Calculated properties

Within hybrid DFT (HSE06), Pt substituting for Au in BaAu4Bi (F-43m) (1 in 16) is found to have a density of states within about 0.4 eV of the Fermi level of 0.259 states/eV per atom.

Within hybrid DFT (HSE06), a cadmium dopant on an indium site (Cd<sub>In</sub>) (site 2 of 2) in rhombohedral Sc<sub>3</sub>In<sub>2</sub>Al<sub>3</sub>N<sub>8</sub> (R3m, rhombohedral) (25% Cd) (remark: doubtful: the moment doesn't fit the electron count, so bands are partly filled on this k-mesh) is found to have a calculated widest gap near the Fermi level of 0.653 eV, a calculated gap between filled and empty levels of 0.000 eV, a net spin moment of the cell of 0.750 μB and a largest spin moment on one atom of 0.637 μB.

The (100) surface of SrAgVTe3 (P21/m) (7.6 Å film) was studied in hybrid DFT (HSE06), where its ionization potential equals 5.02 eV.

Within hybrid DFT (HSE06), the cubic TiNiCuAl(110) surface (F-43m, cubic) (8.3 Å film) is found to have a calculated band gap of 0.00 eV.

A neutral vacancy on the titanium sublattice (V<sub>Ti</sub>) (site 1 of 2) in hexagonal Ti<sub>4</sub>InSnC<sub>2</sub> (P-6m2, hexagonal) (32-atom cell, from the pure elements) was studied in OFR2 (remark: doubtful: it includes the strain energy of another functional's geometry), where its formation energy equals 3.99 eV.

Within PET-OMAD-S (machine-learned potential), the tetragonal Pt<sub>3</sub>Cu(110) surface (P4/mmm, tetragonal) (5.8 Å film) is found to have a surface energy of 2.11 J/m2.

Within DFT-PBEsol, full-Heusler HfCo<sub>2</sub>Sn is found to have a density of states within about 0.4 eV of the Fermi level of 0.562 states/eV per atom and a largest spin moment on one atom of 1.033 μB.

Within hybrid DFT (HSE06), a neutral vacancy on the zirconium sublattice (V<sub>Zr</sub>) (site 2 of 3) in monoclinic YZr<sub>5</sub>N<sub>6</sub> (C2/m, monoclinic) (36-atom cell, from the pure elements) (remark: doubtful: it includes the strain energy of another functional's geometry) is found to have a formation energy of 2.96 eV.

Within BEEF-vdW, a neutral In-on-Au antisite (4-fold site) in Ca2Au3InAl4 (P-4m2) (30-atom cell) is found to have a density of states within about 0.4 eV of the Fermi level of 0.405 states/eV per atom.

Within r²SCAN+D3(BJ), a neutral I vacancy (site 3 of 3) in Ca2PbI6 (R-3m) (36-atom cell) is found to have a mean outward shift of the defect site's first shell of neighbours of -0.215 Å and a largest shift of a host atom of 0.293 Å.

A selenium dopant on a tellurium site (Se<sub>Te</sub>) (site 3 of 3) in monoclinic MgZn<sub>2</sub>Te<sub>3</sub> (Cc, monoclinic) (1 in 18) was studied in DFT-PBEsol, where its calculated widest gap near the Fermi level equals 1.503 eV and its calculated gap between filled and empty levels equals 1.503 eV.

Within rMS-RPBEl, neutral platinum on the selenium site (Pt<sub>Se</sub>) (site 9 of 9) in trigonal VPt<sub>4</sub>SSe<sub>9</sub> (P3m1, trigonal) (45-atom cell, from the pure elements) (remark: doubtful: it includes the strain energy of another functional's geometry) is found to have a formation energy of 0.85 eV.

Within DFT-PBEsol, the tetragonal Ti<sub>4</sub>MoN<sub>4</sub>(100) surface (I4/m, tetragonal) (6.6 Å film) is found to have a calculated band gap of 0.00 eV.

monoclinic Zr<sub>3</sub>FeSi<sub>3</sub> (C2/m, monoclinic) was studied in hybrid DFT (HSE06), where its density of states within about 0.4 eV of the Fermi level equals 0.307 states/eV per atom.

monoclinic La<sub>3</sub>BiO<sub>3</sub> (C2/m, monoclinic) was studied in DFT (r2SCAN), where its lattice constant a equals 13.92 Å, its lattice constant b equals 4.162 Å, its lattice constant c equals 12.39 Å, its density equals 7.111 g/cm³, its mean distance to the nearest neighbour equals 2.505 Å and its β of the conventional cell equals 118.8 °.

A niobium dopant on a hafnium site (Nb<sub>Hf</sub>) in cubic HfRhCuAl (F-43m, cubic) (1 in 8) was studied in hybrid DFT (HSE06) (remark: doubtful: it includes the strain energy of another functional's geometry), where its substitution energy equals 0.83 eV.

Within hybrid DFT (HSE06), a neutral vacancy on the nickel sublattice (V<sub>Ni</sub>) (site 1 of 4) in rhombohedral Ca<sub>3</sub>LaNi<sub>8</sub> (R3m, rhombohedral) (36-atom cell, from the pure elements) (remark: doubtful: it includes the strain energy of another functional's geometry) is found to have a formation energy of 1.27 eV.

Within DFT-PBEsol, a lutetium dopant on a zirconium site (Lu<sub>Zr</sub>) (7-fold site) in tetragonal Zr<sub>5</sub>Te<sub>4</sub> (I4/m, tetragonal) (1 in 15) is found to have a substitution energy of 0.05 eV.

Within v2-sregTM, neutral zirconium on the titanium site (Zr<sub>Ti</sub>) (site 3 of 3) in tetragonal ordered Zr<sub>0.5</sub>Ti<sub>0.5</sub>N (P4mm, tetragonal) (48-atom cell) is found to have a density of states within about 0.4 eV of the Fermi level of 0.392 states/eV per atom.

A neutral vacancy on the aluminum sublattice (V<sub>Al</sub>) (site 3 of 6) in rhombohedral GaAl<sub>6</sub>PAs<sub>6</sub> (R3m, rhombohedral) (42-atom cell, from the pure elements) was studied in DFT (LDA) (remark: doubtful: it includes the strain energy of another functional's geometry), where its formation energy equals 4.30 eV.

Within PET-OMat-S+D3(BJ) (machine-learned potential), a 2D slab of rhombohedral ZrS<sub>2</sub> (R-3m, rhombohedral) (2 layers) is found to have a cleavage energy of 0.43 J/m2.

monoclinic MgFe<sub>2</sub>O<sub>4</sub> (P2/m, monoclinic) was studied in DFT-PBEsol (remark: doubtful: a label or description may not fit the structure that was computed), where its lattice constant a equals 5.176 Å, its lattice constant b equals 3.062 Å and its lattice constant c equals 5.207 Å.

Within DFT (r2SCAN), a neutral Sn vacancy (13-fold site) in Nb2Ru3Sn2 (R3m) (28-atom cell, from the pure elements) is found to have a formation energy of 4.45 eV.

A bismuth dopant on a germanium site (Bi<sub>Ge</sub>) in rhombohedral ordered Ge<sub>1.5</sub>Si<sub>1.5</sub>N<sub>4</sub> (R3, rhombohedral) (1 in 6) was studied in DFT (r2SCAN), where its substitution energy equals 4.87 eV.

Within r²SCAN+SOC, Ba2Zn (I4/mmm) is found to have a density of states within about 0.2 eV of the Fermi level of 0.994 states/eV per atom and a mean Fermi velocity of 4.208 10⁵ m/s.

Within MGGAC, a ruthenium dopant on a germanium site (Ru<sub>Ge</sub>) in α-PbO2-type GeO<sub>2</sub> (Pbcn, orthorhombic) (1 in 8) is found to have a net spin moment of the cell of 2.001 μB and a largest spin moment on one atom of 1.546 μB.

Within hybrid DFT (HSE06), the rhombohedral K<sub>4</sub>PdAs<sub>2</sub>(0001) surface (R-3m, rhombohedral) (9.2 Å film) is found to have a calculated band gap of 0.00 eV.

The (110) surface of CaY2Au2CuIn3 (Amm2) (5.4 Å film) was studied in PET-OMat-S (machine-learned potential), where its surface energy equals 0.98 J/m2.

Within SG4, a neutral H interstitial in Sn2Ge5C (Pm) (32-atom cell) is found to have a density of states within about 0.4 eV of the Fermi level of 0.203 states/eV per atom.

hexagonal SrAuAg (P-6m2, hexagonal) was studied in DFT-PBEsol (remark: without LO-TO splitting), where its highest zone-center phonon equals 144 cm-1.

the tetragonal TiAgAl<sub>2</sub>(110) surface (P4mm, tetragonal) (8.4 Å film) was studied in MS-B86bl, where its work function equals 3.96 eV.

Within DFT-PBEsol, a silicon dopant on an indium site (Si<sub>In</sub>) (site 1 of 3) in tetragonal In<sub>5</sub>Sn<sub>3</sub> (P4/mmm, tetragonal) (1 in 20) (remark: doubtful) is found to have a substitution energy of 0.90 eV.